AlN (P63mc), wurtzite structure, in shear on (11-22) along [11-2-3], other stresses relaxed
functional: DFT-r2SCAN
E_strain at shear strain γ = 1.4%: 0.9 meV/atom
E_strain at shear strain γ = 3.5%: 5.5 meV/atom
E_strain at shear strain γ = 7%: 21.5 meV/atom
E_strain at shear strain γ = 10.5%: 46.4 meV/atom
E_strain at shear strain γ = 12.2%: 61.5 meV/atom
E_strain at shear strain γ = 14%: 77.6 meV/atom

Ni (Fm-3m), in shear on (110) along [1-10], other stresses relaxed
functional: DFT-PBEsol
E_strain at shear strain γ = 1.4%: 0.5 meV/atom
E_strain at shear strain γ = 3.5%: 2.7 meV/atom
E_strain at shear strain γ = 7%: 10.7 meV/atom
E_strain at shear strain γ = 10.5%: 23.1 meV/atom
E_strain at shear strain γ = 14%: 38.7 meV/atom
E_strain at shear strain γ = 17.5%: 56.3 meV/atom

Mo (Im-3m), in biaxial tension in (110), equal strains in the plane, free along its normal
functional: DFT-r2SCAN
energy relative to the unstrained crystal at 10% in-plane biaxial strain: 300.7 meV/atom
energy relative to the unstrained crystal at 11% in-plane biaxial strain: 344.6 meV/atom
energy relative to the unstrained crystal at 12% in-plane biaxial strain: 385.9 meV/atom

GaAs (gallium arsenide) (F-43m, #216), uniaxial strain ⊥ (111), zero transverse strain
functional: DFT-r2SCAN
E_strain at tensile strain ε = 1.2%: 1.5 meV/atom
E_strain at tensile strain ε = 3%: 9.3 meV/atom
E_strain at tensile strain ε = 6%: 35.2 meV/atom
E_strain at tensile strain ε = 9%: 74.4 meV/atom
E_strain at tensile strain ε = 12%: 123.2 meV/atom

C (Fd-3m), in compression along [100], other stresses relaxed
functional: DFT-r2SCAN
elastic strain energy per atom under a compressive strain of 24%: 1176.9 meV/atom
elastic strain energy per atom under a compressive strain of 26%: 1365.0 meV/atom
elastic strain energy per atom under a compressive strain of 28%: 1560.0 meV/atom
elastic strain energy per atom under a compressive strain of 30%: 1758.8 meV/atom

NiSi (nickel monosilicide) (Pnma, #62), MnP structure with b < a < c, under uniaxial tensile stress in the [011] direction
functional: DFT-r2SCAN
remark: the structure may change to another form before the highest stress
E_strain at tensile strain ε = 8.8%: 45.0 meV/atom
E_strain at tensile strain ε = 9.4%: 49.4 meV/atom
E_strain at tensile strain ε = 10%: 53.5 meV/atom
E_strain at tensile strain ε = 11.2%: 62.2 meV/atom
E_strain at tensile strain ε = 11.9%: 66.6 meV/atom
E_strain at tensile strain ε = 12.5%: 71.2 meV/atom

NiAl (nickel monoaluminide) (Pm-3m, #221), under (123)[11-1] shear, all other stress components relaxed
functional: DFT-r2SCAN
E_strain at shear strain γ = 1.4%: 0.4 meV/atom
E_strain at shear strain γ = 3.5%: 2.6 meV/atom
E_strain at shear strain γ = 7%: 10.8 meV/atom
E_strain at shear strain γ = 10.5%: 24.6 meV/atom
E_strain at shear strain γ = 14%: 43.5 meV/atom
E_strain at shear strain γ = 17.5%: 65.9 meV/atom

GeTe (germanium telluride) (R3m, #160), polar rhombohedral structure, in tension along [0001], other stresses relaxed
functional: DFT-r2SCAN
E_strain at tensile strain ε = 1%: 0.2 meV/atom
E_strain at tensile strain ε = 2.5%: 1.3 meV/atom
E_strain at tensile strain ε = 5%: 4.5 meV/atom
E_strain at tensile strain ε = 6.2%: 6.5 meV/atom
E_strain at tensile strain ε = 6.9%: 7.6 meV/atom
E_strain at tensile strain ε = 7.5%: 8.8 meV/atom

SiC (silicon carbide) (F-43m, #216), under (111)[1-10] shear, all other stress components relaxed
functional: DFT-r2SCAN
E_strain at shear strain γ = 1.4%: 1.0 meV/atom
E_strain at shear strain γ = 3.5%: 6.5 meV/atom
E_strain at shear strain γ = 7%: 26.0 meV/atom
E_strain at shear strain γ = 10.5%: 57.8 meV/atom
E_strain at shear strain γ = 14%: 101.1 meV/atom
E_strain at shear strain γ = 17.5%: 154.9 meV/atom

PtAl2 (platinum dialuminide) (Fm-3m, #225), fluorite, sheared on the (001) plane in the [100] direction, all other stresses relaxed to zero
functional: DFT-r2SCAN
remark: past the first instability in r2SCAN
E_strain at shear strain γ = 9.6%: 21.4 meV/atom
E_strain at shear strain γ = 10.5%: 24.8 meV/atom
E_strain at shear strain γ = 14%: 36.3 meV/atom

RuAl (Pm-3m), in tension along [100], other stresses relaxed
functional: DFT-r2SCAN
E_strain at tensile strain ε = 15%: 169.6 meV/atom
E_strain at tensile strain ε = 16.4%: 197.3 meV/atom
E_strain at tensile strain ε = 17.5%: 219.0 meV/atom
E_strain at tensile strain ε = 18.1%: 230.8 meV/atom
E_strain at tensile strain ε = 18.8%: 242.4 meV/atom
E_strain at tensile strain ε = 20%: 264.1 meV/atom

LiTaO3 (lithium tantalate) (R3c, #161), LiNbO3-type structure, in hydrostatic tension
functional: DFT-r2SCAN
strain energy at 6% mean linear strain: 93.9 meV/atom
strain energy at 8% mean linear strain: 140.2 meV/atom

Ga2O3 (gallium(III) oxide) (C2/m, #12), β-Ga2O3 prototype, lattice parameters b < c < a, monoclinic angle β = 104°, equal biaxial tensile strains in (001), σ_⊥ = 0
functional: DFT-r2SCAN
energy relative to the unstrained crystal at 0.8% in-plane biaxial strain: 1.4 meV/atom
energy relative to the unstrained crystal at 2% in-plane biaxial strain: 9.0 meV/atom
energy relative to the unstrained crystal at 4% in-plane biaxial strain: 36.4 meV/atom

CoSi2 (Fm-3m), fluorite-type structure, in shear on (111) along [-1-12], other stresses relaxed
functional: DFT-r2SCAN
E_strain at shear strain γ = 1.4%: 0.5 meV/atom
E_strain at shear strain γ = 3.5%: 2.8 meV/atom
E_strain at shear strain γ = 7%: 10.7 meV/atom
E_strain at shear strain γ = 10.5%: 22.8 meV/atom

Al (aluminum) (Fm-3m, #225), uniaxial strain ⊥ (110), zero transverse strain
functional: DFT-r2SCAN
remark: past the first instability in r2SCAN
E_strain at tensile strain ε = 36%: 348.7 meV/atom

Si3N4 (silicon nitride) (P63/m, #176), structure type β-Si3N4, shear loading on (10-10) parallel to [-12-10], other σ_ij = 0
functional: DFT-r2SCAN
remark: past the peak, where the crystal may have given way
E_strain at shear strain γ = 27.1%: 284.6 meV/atom

ZrN (zirconium nitride) (Fm-3m, #225), under uniaxial tension along [100], all other stress components relaxed
functional: DFT-r2SCAN
remark: past the first instability in r2SCAN
E_strain at tensile strain ε = 10%: 129.7 meV/atom
E_strain at tensile strain ε = 12.5%: 184.0 meV/atom
E_strain at tensile strain ε = 15%: 237.9 meV/atom

GaN (gallium nitride) (P63mc, #186), wurtzite, uniaxial compression along [10-10], all other stress components relaxed
functional: DFT-r2SCAN
elastic strain energy per atom under a compressive strain of 12%: 154.5 meV/atom
elastic strain energy per atom under a compressive strain of 14%: 206.9 meV/atom
elastic strain energy per atom under a compressive strain of 16%: 264.0 meV/atom
elastic strain energy per atom under a compressive strain of 17%: 292.3 meV/atom

SiO2 (P3121), α-quartz structure, in compression along [0001], other stresses relaxed
functional: DFT-r2SCAN
elastic strain energy per atom under a compressive strain of 0.8%: 0.3 meV/atom
elastic strain energy per atom under a compressive strain of 2%: 1.7 meV/atom
elastic strain energy per atom under a compressive strain of 4%: 6.9 meV/atom
elastic strain energy per atom under a compressive strain of 6%: 15.8 meV/atom
elastic strain energy per atom under a compressive strain of 8%: 28.6 meV/atom
elastic strain energy per atom under a compressive strain of 10%: 45.3 meV/atom

W (tungsten) (Im-3m, #229), compressive loading in the [111] direction, uniaxial stress state
functional: DFT-r2SCAN
remark: past the first instability in r2SCAN
elastic strain energy per atom under a compressive strain of 18%: 1275.5 meV/atom
elastic strain energy per atom under a compressive strain of 20%: 1693.8 meV/atom
elastic strain energy per atom under a compressive strain of 22%: 2207.4 meV/atom
elastic strain energy per atom under a compressive strain of 24%: 2844.6 meV/atom
elastic strain energy per atom under a compressive strain of 26%: 3637.6 meV/atom
elastic strain energy per atom under a compressive strain of 28%: 4617.6 meV/atom

SrTiO3 (STO) (Pm-3m, #221), cubic perovskite structure, in tension along [111], other stresses relaxed
functional: DFT-r2SCAN
remark: in r2SCAN the structure is unstable, or nearly so, even before it's strained; run without spin, though a magnetic state lies lower at the highest stress
E_strain at tensile strain ε = 45%: 1273.2 meV/atom
E_strain at tensile strain ε = 47.5%: 1375.0 meV/atom
E_strain at tensile strain ε = 50%: 1476.0 meV/atom
E_strain at tensile strain ε = 52.5%: 1576.0 meV/atom
E_strain at tensile strain ε = 55%: 1674.3 meV/atom

Si (silicon) (Fd-3m, #227), uniaxial strain ⊥ (111), zero transverse strain
functional: DFT-r2SCAN
E_strain at tensile strain ε = 18%: 306.1 meV/atom
E_strain at tensile strain ε = 21%: 384.5 meV/atom

InAs (F-43m), in tension along [111], other stresses relaxed
functional: DFT-r2SCAN
E_strain at tensile strain ε = 15%: 157.8 meV/atom
E_strain at tensile strain ε = 16.4%: 182.5 meV/atom
E_strain at tensile strain ε = 17.5%: 202.2 meV/atom
E_strain at tensile strain ε = 18.8%: 224.0 meV/atom
E_strain at tensile strain ε = 20%: 245.0 meV/atom

TaN (tantalum nitride) (P-6m2, #187), WC prototype, fully relaxed shear in the (10-10)[0001] slip system
functional: DFT-r2SCAN
E_strain at shear strain γ = 15.4%: 173.8 meV/atom
E_strain at shear strain γ = 17.5%: 210.5 meV/atom
E_strain at shear strain γ = 21%: 269.2 meV/atom